DFT results

A Ru atom (in C14H16Ru; bonded to 10 C, and to Ru of the surface) of reacted Ru(EtCp)2 (split into C14H16Ru (on Ru) and 2 × H (on Ru)) on Ru(0001) (clean surface) (adsorbate coverage of 0.99 per nm²) was studied in r2SCAN on r2SCAN+rVV10 geometries (remark: other products may be lower), where its ground-state QTAIM charge of Ru equals 0.60 e, its Bader charge of Ru with the core hole (hole charge included) equals 0.33 e and its ΔN_Bader of the adsorbate (core-hole state minus ground state, overestimates charge transfer) equals 0.79.

A Ru interstitial in AlTiN2 (I4_1/amd) (atomically ordered alloy) was studied in DFT (r2SCAN), where its Ru Bader charge equals -0.78 e, its local magnetic moment on Ru equals 0.0 μB, its Ω_rel equals 26.3 Å^3, its d_min(Ru-N) equals 1.94 Å, its d_min(Ru-Al) equals 2.13 Å and its d_min(Ru-Ti) equals 2.31 Å.

Within r2SCAN on r2SCAN+rVV10 geometries, a Ru atom (bonded to 4 O, and to 2 O of the surface) of intact adsorbed RuO4 on bare a-InGaZnO4 surface (adsorbate coverage of 0.86 per nm²) (remark: one small patch, and a learned potential made the glass; less sure, as electrons probably drifted into a level that the hole pulls down) is found to have a Bader charge of Ru with the core hole (hole charge included) of 1.70 e and a ΔN_Bader of the adsorbate (core-hole state minus ground state, overestimates charge transfer) of 0.84.

an additional ruthenium atom in the amorphous Ga2O3 matrix (charge state q = +3, arithmetic mean over cells) was studied in DFT (r2SCAN) (remark: a learned potential made the glass; a saddle is unconfirmed), where its atoms-in-molecules charge of Ru at the migration TS equals 1.36 e, its net spin moment at the migration saddle point equals 1 μB, its d_min(Ru–X), X = any atom, migration saddle point equals 1.91 Å and its saddle-point strain energy of the amorphous network during migration equals 7.11 eV.

A Ru atom (bonded to 4 O, and to Rh of the surface) of intact adsorbed RuO4 on Rh(111) (clean surface) (adsorbate coverage of 1.01 per nm²) was studied in r2SCAN on r2SCAN+rVV10 geometries (remark: partly dissociated, with a bond stretched by over 18%; at best metastable, as a reacted form is lower), where its ground-state QTAIM charge of Ru equals 1.46 e, its Bader charge of Ru with the core hole (hole charge included) equals 1.03 e and its ΔN_Bader of the adsorbate (core-hole state minus ground state, overestimates charge transfer) equals 1.14.

Within r2SCAN on r2SCAN+rVV10 geometries, a surface Ru atom (bonded to 6 Al and 4 Ru, and to N of the adsorbate; 0.2 Å above the adsorbate-free surface's top heavy atom) beside reacted N2O (split into N2 (on Ru) and O (on Al and Ru)) on bare RuAl(110) (coverage 1.00 per nm²) (remark: other products may be lower) is found to have a ground-state QTAIM charge of Ru of -1.51 e and a Bader charge of Ru with the core hole (hole charge included) of -1.40 e.

Within r2SCAN+rVV10, one Ru atom on substrate-free monolayer 1H-WSe2 with an isolated O_Se point defect in the top Se sublayer (adsorption from the upper side, relaxed) is found to have a net Bader charge of Ru of 0.31 e, a Hirshfeld-partitioned spin magnetization on Ru of 1.57 μB, a net spin moment of 2 μB, a shortest Ru–O interatomic distance of 2.19 Å, a shortest Ru–Se interatomic distance of 2.40 Å and a shortest Ru–W interatomic distance of 2.58 Å.

Ru interstitial migration in TiSi2 (Fddd) (c > b > a) was studied in DFT (r2SCAN), where its net Bader charge of the Ru atom in the transition state equals -1.39 e, its Ru magnetic moment at the saddle point equals 0.0 μB, its saddle-point relaxation volume equals 22.1 Å^3, its minimum Ru-Si distance at the transition state equals 2.28 Å and its minimum Ru-Ti distance at the transition state equals 2.50 Å.

Within r2SCAN+rVV10, Ru adatom on a free-standing 1H-WS2 monolayer containing a single top-layer S vacancy (adsorption from the upper side, relaxed) is found to have a net Bader charge of Ru of 0.05 e, a Hirshfeld-partitioned spin magnetization on Ru of 1.81 μB, a net spin moment of 2 μB and a shortest Ru–W interatomic distance of 2.63 Å.

Ru interstitial migration in Mo2C (Pbcn) (lattice constants a < c < b) was studied in DFT (r2SCAN), where its net Bader charge of the Ru atom in the transition state equals -0.29 e, its Ru magnetic moment at the saddle point equals 0.0 μB, its saddle-point relaxation volume equals 15.6 Å^3, its minimum Ru-C distance at the transition state equals 2.21 Å and its minimum Ru-Mo distance at the transition state equals 2.27 Å.

Within DFT (r2SCAN), Ru diffusing by the vacancy mechanism in MoC (P-6m2) (substitutional on the C site, paired with V_C) is found to have a net Bader charge of the Ru atom in the transition state of -0.68 e, a Ru magnetic moment at the saddle point of 0.02 μB, a saddle-point relaxation volume of 15.5 Å^3, a minimum Ru-C distance at the transition state of 2.17 Å and a minimum Ru-Mo distance at the transition state of 2.28 Å.

Within DFT (r2SCAN), Ru_i in a-SiCN:H ([H] = 21 at.%) (charge state +2, ground-state site in each structural model, averaged over models) (remark: the glass is a bond-switching model; charge or spin leaves the guest in some cells; the guest binds to a flaw of the glass in some cells) is found to have a net Bader charge of Ru of 0.06 e and a net spin moment of 1 μB.

an additional ruthenium atom in the amorphous Zn2SiO4 matrix (charge state +1, ground-state site in each structural model, averaged over models) was studied in DFT (r2SCAN) (remark: a learned potential made the glass), where its net Bader charge of Ru equals 0.77 e and its net spin moment equals 1 μB.

an interstitial Ru in organosilicate glass (SiCOH) where methyl groups number one-third of the Si atoms (charge state q = 0, arithmetic mean over cells) was studied in DFT (r2SCAN) (remark: the glass is a bond-switching model), where its Bader atomic charge of Ru at the migration starting point equals 0.03 e, its total spin moment at the initial state (IS) of the hop equals 0.7 μB, its shortest interatomic distance to Ru in the initial state of migration equals 1.72 Å and its lattice strain energy of the amorphous network before the migration jump equals 6.55 eV.

Within DFT (r2SCAN), an extra Ru atom in amorphous SiBCN with 8% H (charge -1, mean over cells' lowest sites) (remark: the glass is a bond-switching model; the guest binds to a flaw of the glass in some cells) is found to have a net Bader charge of Ru of -0.03 e and a net spin moment of 1 μB.

A Ru atom (bonded to 7 C) of intact adsorbed tricarbonyl(1,3-cyclohexadiene)ruthenium on Cu(111) (clean surface) (adsorbate coverage of 1.14 per nm²) was studied in r2SCAN on r2SCAN+rVV10 geometries (remark: at best metastable, as a reacted form is lower), where its ground-state QTAIM charge of Ru equals 0.62 e, its Bader charge of Ru with the core hole (hole charge included) equals 0.26 e and its ΔN_Bader of the adsorbate (core-hole state minus ground state, overestimates charge transfer) equals 0.93.